Simulation summary

Formula, Space group, Case, Method, Remark, Result
monoclinic In₂Mg₃S₆, C2/m, "temperature: 300, grain: 20, mass of: In, mass: 24.3", "Boltzmann equation in r2SCAN, with In's mass set to 24.3", -, "orientation-averaged phonon thermal conductivity at 300 K from the Boltzmann transport equation using r²SCAN and a modified mass for one element 2.78 W/m-K; lattice thermal conductivity along the most conductive direction at 300 K (BTE, r2SCAN, atomic mass of one element changed) 3.38 W/m-K; r2SCAN BTE phonon thermal conductivity κph in the direction of poorest heat conduction at 300 K, with one element assigned a different mass 2.30 W/m-K; κ_lat anisotropy ratio (max/min) at 300 K from the r2SCAN phonon BTE with mass substitution on a single element 1.47; isotopically pure average lattice thermal conductivity at 300 K (r2SCAN, BTE, one element's mass changed) 2.79 W/m-K; average phonon linewidth-to-frequency ratio at 300 K from the r2SCAN Boltzmann transport equation with the mass of one element modified 3.98 %"
tetragonal CdBeGe₂P₄, I4̄, "temperature: 300, mass of: Be, mass: 111.0", "Boltzmann equation in r2SCAN, with Be's mass set to 111", -, "orientation-averaged phonon thermal conductivity at 300 K from the Boltzmann transport equation using r²SCAN and a modified mass for one element 18.69 W/m-K; lattice thermal conductivity along the most conductive direction at 300 K (BTE, r2SCAN, atomic mass of one element changed) 19.28 W/m-K; r2SCAN BTE phonon thermal conductivity κph in the direction of poorest heat conduction at 300 K, with one element assigned a different mass 17.53 W/m-K; κ_lat anisotropy ratio (max/min) at 300 K from the r2SCAN phonon BTE with mass substitution on a single element 1.10; isotopically pure average lattice thermal conductivity at 300 K (r2SCAN, BTE, one element's mass changed) 19.53 W/m-K; average phonon linewidth-to-frequency ratio at 300 K from the r2SCAN Boltzmann transport equation with the mass of one element modified 0.50 %"
rhombohedral SnCa₃Se₄, R3̄m, "temperature: 300, mass of: Se, mass: 127.6", "Boltzmann equation in r2SCAN, with Se's mass set to 127.6", -, "orientation-averaged phonon thermal conductivity at 300 K from the Boltzmann transport equation using r²SCAN and a modified mass for one element 1.51 W/m-K; lattice thermal conductivity along the most conductive direction at 300 K (BTE, r2SCAN, atomic mass of one element changed) 1.57 W/m-K; r2SCAN BTE phonon thermal conductivity κph in the direction of poorest heat conduction at 300 K, with one element assigned a different mass 1.38 W/m-K; κ_lat anisotropy ratio (max/min) at 300 K from the r2SCAN phonon BTE with mass substitution on a single element 1.14; isotopically pure average lattice thermal conductivity at 300 K (r2SCAN, BTE, one element's mass changed) 1.52 W/m-K; average phonon linewidth-to-frequency ratio at 300 K from the r2SCAN Boltzmann transport equation with the mass of one element modified 5.91 %"
LiMgAlH6, P321, "temperature: 300, mass of: H, mass: 8.0", "Boltzmann equation in r2SCAN+rVV10, with H's mass set to 8", -, "orientation-averaged phonon thermal conductivity at 300 K from the Boltzmann transport equation using r²SCAN and a modified mass for one element 5.48 W/m-K; lattice thermal conductivity along the most conductive direction at 300 K (BTE, r2SCAN, atomic mass of one element changed) 5.60 W/m-K; r2SCAN BTE phonon thermal conductivity κph in the direction of poorest heat conduction at 300 K, with one element assigned a different mass 5.42 W/m-K; κ_lat anisotropy ratio (max/min) at 300 K from the r2SCAN phonon BTE with mass substitution on a single element 1.03; isotopically pure average lattice thermal conductivity at 300 K (r2SCAN, BTE, one element's mass changed) 5.53 W/m-K; average phonon linewidth-to-frequency ratio at 300 K from the r2SCAN Boltzmann transport equation with the mass of one element modified 1.98 %"
ZrGeO3, R-3, "temperature: 300, mass of: Zr, mass: 46.0", "Boltzmann equation in r2SCAN+rVV10, with Zr's mass set to 46", -, "orientation-averaged phonon thermal conductivity at 300 K from the Boltzmann transport equation using r²SCAN and a modified mass for one element 7.17 W/m-K; isotopically pure average lattice thermal conductivity at 300 K (r2SCAN, BTE, one element's mass changed) 7.24 W/m-K; average phonon linewidth-to-frequency ratio at 300 K from the r2SCAN Boltzmann transport equation with the mass of one element modified 3.30 %; wave-like tunneling fraction of the lattice thermal conductivity at 300 K from the Boltzmann transport equation in r2SCAN with the mass of one element altered 5.32 %; Γ_4ph/Γ_total of heat-carrying phonons at 300 K (r2SCAN, BTE, mass of one element changed) 7.1 %; phonon mean free path at 50% cumulative lattice thermal conductivity at 300 K (BTE, r2SCAN, one element's mass changed) 55.9 nm"
MgIn2GeN4, Pmn21, "temperature: 300, mass of: N, mass: 70.0", "Boltzmann equation in r2SCAN+rVV10, with N's mass set to 70", -, "orientation-averaged phonon thermal conductivity at 300 K from the Boltzmann transport equation using r²SCAN and a modified mass for one element 29.61 W/m-K; lattice thermal conductivity along the most conductive direction at 300 K (BTE, r2SCAN, atomic mass of one element changed) 31.00 W/m-K; r2SCAN BTE phonon thermal conductivity κph in the direction of poorest heat conduction at 300 K, with one element assigned a different mass 27.10 W/m-K; κ_lat anisotropy ratio (max/min) at 300 K from the r2SCAN phonon BTE with mass substitution on a single element 1.14; isotopically pure average lattice thermal conductivity at 300 K (r2SCAN, BTE, one element's mass changed) 29.94 W/m-K; average phonon linewidth-to-frequency ratio at 300 K from the r2SCAN Boltzmann transport equation with the mass of one element modified 0.38 %"
chalcopyrite copper aluminium disulphide, I4̄2d, "temperature: 300, mass of: Al, mass: 150.0", "Boltzmann equation in r2SCAN, with Al's mass set to 150", -, "orientation-averaged phonon thermal conductivity at 300 K from the Boltzmann transport equation using r²SCAN and a modified mass for one element 13.13 W/m-K; lattice thermal conductivity along the most conductive direction at 300 K (BTE, r2SCAN, atomic mass of one element changed) 14.07 W/m-K; r2SCAN BTE phonon thermal conductivity κph in the direction of poorest heat conduction at 300 K, with one element assigned a different mass 12.66 W/m-K; κ_lat anisotropy ratio (max/min) at 300 K from the r2SCAN phonon BTE with mass substitution on a single element 1.11; isotopically pure average lattice thermal conductivity at 300 K (r2SCAN, BTE, one element's mass changed) 13.19 W/m-K; average phonon linewidth-to-frequency ratio at 300 K from the r2SCAN Boltzmann transport equation with the mass of one element modified 1.10 %"
tetragonal SnMg₂SiP₄, I4̄, "temperature: 300, mass of: Mg, mass: 112.4", "Boltzmann equation in r2SCAN, with Mg's mass set to 112.4", -, "orientation-averaged phonon thermal conductivity at 300 K from the Boltzmann transport equation using r²SCAN and a modified mass for one element 14.87 W/m-K; lattice thermal conductivity along the most conductive direction at 300 K (BTE, r2SCAN, atomic mass of one element changed) 15.01 W/m-K; r2SCAN BTE phonon thermal conductivity κph in the direction of poorest heat conduction at 300 K, with one element assigned a different mass 14.59 W/m-K; κ_lat anisotropy ratio (max/min) at 300 K from the r2SCAN phonon BTE with mass substitution on a single element 1.03; isotopically pure average lattice thermal conductivity at 300 K (r2SCAN, BTE, one element's mass changed) 16.13 W/m-K; average phonon linewidth-to-frequency ratio at 300 K from the r2SCAN Boltzmann transport equation with the mass of one element modified 0.69 %"
hexagonal GaLuO₃, P6₃cm, "temperature: 300, mass of: Lu, mass: 69.7", "Boltzmann equation in r2SCAN, with Lu's mass set to 69.7", -, "orientation-averaged phonon thermal conductivity at 300 K from the Boltzmann transport equation using r²SCAN and a modified mass for one element 15.74 W/m-K; lattice thermal conductivity along the most conductive direction at 300 K (BTE, r2SCAN, atomic mass of one element changed) 19.16 W/m-K; r2SCAN BTE phonon thermal conductivity κph in the direction of poorest heat conduction at 300 K, with one element assigned a different mass 14.04 W/m-K; κ_lat anisotropy ratio (max/min) at 300 K from the r2SCAN phonon BTE with mass substitution on a single element 1.36; isotopically pure average lattice thermal conductivity at 300 K (r2SCAN, BTE, one element's mass changed) 15.97 W/m-K; average phonon linewidth-to-frequency ratio at 300 K from the r2SCAN Boltzmann transport equation with the mass of one element modified 1.87 %"
GeS2, P63mc, "temperature: 300, mass of: Ge, mass: 118.7", "Boltzmann equation in r2SCAN+rVV10, with Ge's mass set to 118.7", -, "orientation-averaged phonon thermal conductivity at 300 K from the Boltzmann transport equation using r²SCAN and a modified mass for one element 8.16 W/m-K; lattice thermal conductivity along the most conductive direction at 300 K (BTE, r2SCAN, atomic mass of one element changed) 11.39 W/m-K; r2SCAN BTE phonon thermal conductivity κph in the direction of poorest heat conduction at 300 K, with one element assigned a different mass 1.72 W/m-K; κ_lat anisotropy ratio (max/min) at 300 K from the r2SCAN phonon BTE with mass substitution on a single element 6.62; isotopically pure average lattice thermal conductivity at 300 K (r2SCAN, BTE, one element's mass changed) 8.31 W/m-K; average phonon linewidth-to-frequency ratio at 300 K from the r2SCAN Boltzmann transport equation with the mass of one element modified 2.86 %"
tetragonal zircon BiVO4, I41/amd, "temperature: 300, grain: 20, mass of: Bi, mass: 140.9", "Boltzmann equation in r2SCAN, with Bi's mass set to 140.9", -, "orientation-averaged phonon thermal conductivity at 300 K from the Boltzmann transport equation using r²SCAN and a modified mass for one element 1.99 W/m-K; lattice thermal conductivity along the most conductive direction at 300 K (BTE, r2SCAN, atomic mass of one element changed) 2.62 W/m-K; r2SCAN BTE phonon thermal conductivity κph in the direction of poorest heat conduction at 300 K, with one element assigned a different mass 1.68 W/m-K; κ_lat anisotropy ratio (max/min) at 300 K from the r2SCAN phonon BTE with mass substitution on a single element 1.56; isotopically pure average lattice thermal conductivity at 300 K (r2SCAN, BTE, one element's mass changed) 1.99 W/m-K; average phonon linewidth-to-frequency ratio at 300 K from the r2SCAN Boltzmann transport equation with the mass of one element modified 6.80 %"
tetragonal ordered Mg₀.₂Zn₀.₈Te, I4̄, "temperature: 300, mass of: Mg, mass: 65.4", "Boltzmann equation in r2SCAN+rVV10, with Mg's mass set to 65.4", -, "orientation-averaged phonon thermal conductivity at 300 K from the Boltzmann transport equation using r²SCAN and a modified mass for one element 13.19 W/m-K; lattice thermal conductivity along the most conductive direction at 300 K (BTE, r2SCAN, atomic mass of one element changed) 13.25 W/m-K; r2SCAN BTE phonon thermal conductivity κph in the direction of poorest heat conduction at 300 K, with one element assigned a different mass 13.06 W/m-K; κ_lat anisotropy ratio (max/min) at 300 K from the r2SCAN phonon BTE with mass substitution on a single element 1.01; isotopically pure average lattice thermal conductivity at 300 K (r2SCAN, BTE, one element's mass changed) 13.56 W/m-K; average phonon linewidth-to-frequency ratio at 300 K from the r2SCAN Boltzmann transport equation with the mass of one element modified 1.08 %"
AgAlTe2, I-42d, "temperature: 300, grain: 50, mass of: Al, mass: 92.3", "Boltzmann equation in r2SCAN, with Al's mass set to 92.3", -, "orientation-averaged phonon thermal conductivity at 300 K from the Boltzmann transport equation using r²SCAN and a modified mass for one element 1.85 W/m-K; lattice thermal conductivity along the most conductive direction at 300 K (BTE, r2SCAN, atomic mass of one element changed) 1.87 W/m-K; r2SCAN BTE phonon thermal conductivity κph in the direction of poorest heat conduction at 300 K, with one element assigned a different mass 1.85 W/m-K; κ_lat anisotropy ratio (max/min) at 300 K from the r2SCAN phonon BTE with mass substitution on a single element 1.01; isotopically pure average lattice thermal conductivity at 300 K (r2SCAN, BTE, one element's mass changed) 1.86 W/m-K; average phonon linewidth-to-frequency ratio at 300 K from the r2SCAN Boltzmann transport equation with the mass of one element modified 3.05 %"
orthorhombic ZnMg₂Se₂S, Cmc2₁, "temperature: 300, mass of: Zn, mass: 24.3", "Boltzmann equation in r2SCAN+rVV10, with Zn's mass set to 24.3", -, "orientation-averaged phonon thermal conductivity at 300 K from the Boltzmann transport equation using r²SCAN and a modified mass for one element 10.77 W/m-K; lattice thermal conductivity along the most conductive direction at 300 K (BTE, r2SCAN, atomic mass of one element changed) 11.73 W/m-K; r2SCAN BTE phonon thermal conductivity κph in the direction of poorest heat conduction at 300 K, with one element assigned a different mass 9.62 W/m-K; κ_lat anisotropy ratio (max/min) at 300 K from the r2SCAN phonon BTE with mass substitution on a single element 1.22; isotopically pure average lattice thermal conductivity at 300 K (r2SCAN, BTE, one element's mass changed) 11.24 W/m-K; average phonon linewidth-to-frequency ratio at 300 K from the r2SCAN Boltzmann transport equation with the mass of one element modified 0.93 %"
orthorhombic GaY₃O₆, Cmc2₁, "temperature: 300, mass of: O, mass: 79.0", "Boltzmann equation in r2SCAN+rVV10, with O's mass set to 79", -, "orientation-averaged phonon thermal conductivity at 300 K from the Boltzmann transport equation using r²SCAN and a modified mass for one element 4.03 W/m-K; lattice thermal conductivity along the most conductive direction at 300 K (BTE, r2SCAN, atomic mass of one element changed) 4.82 W/m-K; r2SCAN BTE phonon thermal conductivity κph in the direction of poorest heat conduction at 300 K, with one element assigned a different mass 3.32 W/m-K; κ_lat anisotropy ratio (max/min) at 300 K from the r2SCAN phonon BTE with mass substitution on a single element 1.45; isotopically pure average lattice thermal conductivity at 300 K (r2SCAN, BTE, one element's mass changed) 4.05 W/m-K; average phonon linewidth-to-frequency ratio at 300 K from the r2SCAN Boltzmann transport equation with the mass of one element modified 1.31 %"
PdTeIBr, P-1, "temperature: 300, mass of: Br, mass: 35.5", "Boltzmann equation in r2SCAN+rVV10, with Br's mass set to 35.5", -, "orientation-averaged phonon thermal conductivity at 300 K from the Boltzmann transport equation using r²SCAN and a modified mass for one element 1.87 W/m-K; lattice thermal conductivity along the most conductive direction at 300 K (BTE, r2SCAN, atomic mass of one element changed) 3.02 W/m-K; r2SCAN BTE phonon thermal conductivity κph in the direction of poorest heat conduction at 300 K, with one element assigned a different mass 0.71 W/m-K; κ_lat anisotropy ratio (max/min) at 300 K from the r2SCAN phonon BTE with mass substitution on a single element 4.25; isotopically pure average lattice thermal conductivity at 300 K (r2SCAN, BTE, one element's mass changed) 1.88 W/m-K; average phonon linewidth-to-frequency ratio at 300 K from the r2SCAN Boltzmann transport equation with the mass of one element modified 2.00 %"
YbMg2Bi2, P-3m1, "temperature: 300, mass of: Yb, mass: 40.0", "Boltzmann equation in r2SCAN, with Yb's mass set to 40", without scattering by electrons, "orientation-averaged phonon thermal conductivity at 300 K from the Boltzmann transport equation using r²SCAN and a modified mass for one element 4.94 W/m-K; lattice thermal conductivity along the most conductive direction at 300 K (BTE, r2SCAN, atomic mass of one element changed) 5.25 W/m-K; r2SCAN BTE phonon thermal conductivity κph in the direction of poorest heat conduction at 300 K, with one element assigned a different mass 4.78 W/m-K; κ_lat anisotropy ratio (max/min) at 300 K from the r2SCAN phonon BTE with mass substitution on a single element 1.10; isotopically pure average lattice thermal conductivity at 300 K (r2SCAN, BTE, one element's mass changed) 4.97 W/m-K; BTE-calculated LTC along the a axis at 300 K using r2SCAN with one element assigned a different mass 4.78 W/m-K"
rhombohedral RuCa₃NaO₆, R3̄c, "temperature: 300, mass of: Na, mass: 200.0", "Boltzmann equation in r2SCAN, with Na's mass set to 200", without scattering by spins, "orientation-averaged phonon thermal conductivity at 300 K from the Boltzmann transport equation using r²SCAN and a modified mass for one element 3.38 W/m-K; lattice thermal conductivity along the most conductive direction at 300 K (BTE, r2SCAN, atomic mass of one element changed) 4.49 W/m-K; r2SCAN BTE phonon thermal conductivity κph in the direction of poorest heat conduction at 300 K, with one element assigned a different mass 2.82 W/m-K; κ_lat anisotropy ratio (max/min) at 300 K from the r2SCAN phonon BTE with mass substitution on a single element 1.59; isotopically pure average lattice thermal conductivity at 300 K (r2SCAN, BTE, one element's mass changed) 3.39 W/m-K; BTE-calculated LTC along the a axis at 300 K using r2SCAN with one element assigned a different mass 2.82 W/m-K"
half-Heusler SnPtTh, -, "temperature: 300, mass of: Pt, mass: 58.7", "Boltzmann equation in r2SCAN, with Pt's mass set to 58.7", -, "orientation-averaged phonon thermal conductivity at 300 K from the Boltzmann transport equation using r²SCAN and a modified mass for one element 5.47 W/m-K; lattice thermal conductivity along the most conductive direction at 300 K (BTE, r2SCAN, atomic mass of one element changed) 5.47 W/m-K; r2SCAN BTE phonon thermal conductivity κph in the direction of poorest heat conduction at 300 K, with one element assigned a different mass 5.47 W/m-K; κ_lat anisotropy ratio (max/min) at 300 K from the r2SCAN phonon BTE with mass substitution on a single element 1.00; isotopically pure average lattice thermal conductivity at 300 K (r2SCAN, BTE, one element's mass changed) 5.55 W/m-K; average phonon linewidth-to-frequency ratio at 300 K from the r2SCAN Boltzmann transport equation with the mass of one element modified 1.45 %"
tetragonal ZnLiRbS₂, I4̄m2, "temperature: 300, grain: 50, mass of: Rb, mass: 133.0", "Boltzmann equation in r2SCAN+rVV10, with Rb's mass set to 133", -, "orientation-averaged phonon thermal conductivity at 300 K from the Boltzmann transport equation using r²SCAN and a modified mass for one element 3.33 W/m-K; lattice thermal conductivity along the most conductive direction at 300 K (BTE, r2SCAN, atomic mass of one element changed) 3.87 W/m-K; r2SCAN BTE phonon thermal conductivity κph in the direction of poorest heat conduction at 300 K, with one element assigned a different mass 2.24 W/m-K; κ_lat anisotropy ratio (max/min) at 300 K from the r2SCAN phonon BTE with mass substitution on a single element 1.73; isotopically pure average lattice thermal conductivity at 300 K (r2SCAN, BTE, one element's mass changed) 3.40 W/m-K; average phonon linewidth-to-frequency ratio at 300 K from the r2SCAN Boltzmann transport equation with the mass of one element modified 1.69 %"
trigonal CaSiTeO₆, P312, "temperature: 300, grain: 20, mass of: Ca, mass: 137.3", "Boltzmann equation in r2SCAN, with Ca's mass set to 137.3", -, "orientation-averaged phonon thermal conductivity at 300 K from the Boltzmann transport equation using r²SCAN and a modified mass for one element 10.37 W/m-K; lattice thermal conductivity along the most conductive direction at 300 K (BTE, r2SCAN, atomic mass of one element changed) 12.45 W/m-K; r2SCAN BTE phonon thermal conductivity κph in the direction of poorest heat conduction at 300 K, with one element assigned a different mass 6.21 W/m-K; κ_lat anisotropy ratio (max/min) at 300 K from the r2SCAN phonon BTE with mass substitution on a single element 2.01; isotopically pure average lattice thermal conductivity at 300 K (r2SCAN, BTE, one element's mass changed) 10.73 W/m-K; average phonon linewidth-to-frequency ratio at 300 K from the r2SCAN Boltzmann transport equation with the mass of one element modified 0.81 %"
rhombohedral ordered Ga₀.₅Al₀.₅Sb, R3m, "temperature: 300, mass of: Ga, mass: 114.8", "Boltzmann equation in r2SCAN+rVV10, with Ga's mass set to 114.8", -, "orientation-averaged phonon thermal conductivity at 300 K from the Boltzmann transport equation using r²SCAN and a modified mass for one element 24.46 W/m-K; lattice thermal conductivity along the most conductive direction at 300 K (BTE, r2SCAN, atomic mass of one element changed) 26.31 W/m-K; r2SCAN BTE phonon thermal conductivity κph in the direction of poorest heat conduction at 300 K, with one element assigned a different mass 20.76 W/m-K; κ_lat anisotropy ratio (max/min) at 300 K from the r2SCAN phonon BTE with mass substitution on a single element 1.27; isotopically pure average lattice thermal conductivity at 300 K (r2SCAN, BTE, one element's mass changed) 25.06 W/m-K; average phonon linewidth-to-frequency ratio at 300 K from the r2SCAN Boltzmann transport equation with the mass of one element modified 0.40 %"
tetragonal Ca₂Sr₂Sb₂O, I4/mmm, "temperature: 300, mass of: Ca, mass: 87.6", "Boltzmann equation in r2SCAN+rVV10, with Ca's mass set to 87.6", -, "orientation-averaged phonon thermal conductivity at 300 K from the Boltzmann transport equation using r²SCAN and a modified mass for one element 4.00 W/m-K; lattice thermal conductivity along the most conductive direction at 300 K (BTE, r2SCAN, atomic mass of one element changed) 5.12 W/m-K; r2SCAN BTE phonon thermal conductivity κph in the direction of poorest heat conduction at 300 K, with one element assigned a different mass 1.77 W/m-K; κ_lat anisotropy ratio (max/min) at 300 K from the r2SCAN phonon BTE with mass substitution on a single element 2.88; isotopically pure average lattice thermal conductivity at 300 K (r2SCAN, BTE, one element's mass changed) 4.07 W/m-K; average phonon linewidth-to-frequency ratio at 300 K from the r2SCAN Boltzmann transport equation with the mass of one element modified 2.05 %"
tetragonal SnMg₂GeP₄, I4̄, "temperature: 300, mass of: Mg, mass: 112.4", "Boltzmann equation in r2SCAN, with Mg's mass set to 112.4", -, "orientation-averaged phonon thermal conductivity at 300 K from the Boltzmann transport equation using r²SCAN and a modified mass for one element 18.89 W/m-K; lattice thermal conductivity along the most conductive direction at 300 K (BTE, r2SCAN, atomic mass of one element changed) 18.92 W/m-K; r2SCAN BTE phonon thermal conductivity κph in the direction of poorest heat conduction at 300 K, with one element assigned a different mass 18.87 W/m-K; κ_lat anisotropy ratio (max/min) at 300 K from the r2SCAN phonon BTE with mass substitution on a single element 1.00; isotopically pure average lattice thermal conductivity at 300 K (r2SCAN, BTE, one element's mass changed) 20.98 W/m-K; average phonon linewidth-to-frequency ratio at 300 K from the r2SCAN Boltzmann transport equation with the mass of one element modified 0.61 %"